ordered Mg₀.₅Hg₀.₅Te [I-42d, #122]
functional: r²SCAN+rVV10
ΔEf: -0.58 eV per atom

LiLaCu2P2 [P-3m1]
functional: r²SCAN
ρ_calc: 5.73 g/cm3
energy above the convex hull of competing phases: -53 meV per atom
energy of cohesion: 4.26 eV per atom
density of states at the Fermi level: 0.05 per eV per atom